We ran r2SCAN+rVV10 on the band of the Hf-O stretch of O bonded to C and Hf (mixed with the rock of CH3 bonded to C; skeletal bend at CH bonded to two C and O; 2 modes per cell) at the reacting site after the step O-H* + Hf(OiPr)4 → O-Hf(OiPr)3* + iPrOH on hydroxylated α-cristobalite SiO2(101) (single silanols, 4.9 OH/nm²) (A_cell = 1.6 nm²) (remark: not checked against measurements; the product may have lower forms) and found that its absolute IR intensity A per cell (E-field perpendicular to the surface) is 0.8 km/mol.